Simulation summary

(101)-oriented α-cristobalite SiO$_2$ with single ≡Si–OH groups at a surface concentration of 4.9 nm⁻², reaction O-H* + SiMe3(NMe2) → O-SiMe3* + HNMe2 (SiMe3(NMe2) = (dimethylamino)trimethylsilane), 1.63 nm² supercell
functional: optB88-vdW//r²SCAN+rVV10
remark: not checked against measurements
ΔE$_{rxn}$ (separated reactants → adsorbed products): -1.33 eV
ΔE$_{rxn}$ (separated reactants → separated products): -0.96 eV
desorption energy of the gaseous by-product: 0.36 eV

dissociation step SiClOH(a) → OH(a) + SiCl(a) on the Si-terminated (10$\bar{1}$1) slab of hexagonal MoSi$_2$
functional: rev-vdW-DF2
remark: not checked against measurements
reaction energy at infinite separation of the adsorbed species: -0.20 eV

cyclo[CCCCHCHCH](ads) → CCHCHCHCC(ads) on the Al-terminated (100) surface of RuAl
functional: rev-vdW-DF2
remark: not checked against measurements
reaction energy at infinite separation of the adsorbed species: 1.29 eV

Si(100)-(2×1), with one H on each dimer atom, etch step H(g) → H (on its neighbour Si), with the surface's Si-Si parted (the first reaction of H• near the Si-Si dimer bond of (*O)(*Si)(*SiH)SiH; O inserted in one of its back bonds), 1.18 nm² cell
functional: r²SCAN+rVV10
remark: not checked against measurements
E(product) − E(separated reactants): -0.96 eV

CH$_3$CH$_2$C(O)CHCHCHCHCH(a) → CH$_3$CH$_2$C(O)CHCHCCHCH(a) + H(a) on the Mo(110) facet
functional: optB88-vdW//rev-vdW-DF2
remark: not checked against measurements
reaction energy at infinite separation of the adsorbed species: -0.49 eV

bare Nb(110), reaction SiMe3(NMe2) → SiMe3* + NMe2* (dissociative adsorption), 1.23 nm² cell
functional: RPBE//r²SCAN+rVV10
remark: not checked against measurements
energy of the product relative to the separated reactants: -0.10 eV

cyclo[CH$_2$CH$_2$CH$_2$CH$_2$CH$_2$CH]* + * → cyclo[CH$_2$CH$_2$CH$_2$CH$_2$CHCH]* + H* over Ru(10$\bar{1}$1)
functional: r²SCAN+rVV10//rev-vdW-DF2
remark: not checked against measurements
reaction energy at infinite separation of the adsorbed species: -0.61 eV

the reaction Al(CH3)* + H* → Al* + CH4* on Al/Co-terminated CoAl(110)
functional: RPBE//rev-vdW-DF2
remark: this method puts whole depositions too far uphill
reaction energy at infinite separation of the adsorbed species: 0.94 eV

reaction Ni(CH3CH(CH3)NC(CH2)NCH(CH3)CH3)(iPr-amd)* → Ni(iPr-amd)* + CH3CH(CH3)NC(CH2)NCH(CH3)CH3* on Si-terminated NiSi2(111), iPr-amd: N,N'-diisopropylacetamidinate
functional: optB88-vdW//rev-vdW-DF2
remark: this method puts whole depositions too far uphill
reaction energy at infinite separation of the adsorbed species: -1.15 eV

reaction Mo((CH3)3CN)2(N(CH3)2)2* → Mo((CH3)3CN)2(CH3NCH2)(N(CH3)2)* + H* on Mo/N-terminated β-Mo2N(001)
functional: RPBE//rev-vdW-DF2
remark: this method puts whole depositions too far uphill; the program warned about an electronic state
reaction energy at infinite separation of the adsorbed species: 0.10 eV

Ir(111) with 1.0 Br per nm² on its terrace, etch step *Ir + *Br → IrBr(g) (the Ir is an adatom, and takes Br from the terrace), 1.02 nm² cell
functional: r²SCAN+rVV10
remark: not checked against measurements
ΔE$_{rxn}$ before desorption of the products: -0.33 eV
reaction energy with the product kept adsorbed in its lowest-energy geometry found: -0.77 eV

dissociation of NHN* into N$_2$* and H* on N-terminated ε-TaN(10$\bar{1}$1)
functional: optB88-vdW//rev-vdW-DF2
remark: not checked against measurements
reaction energy at infinite separation of the adsorbed species: -0.36 eV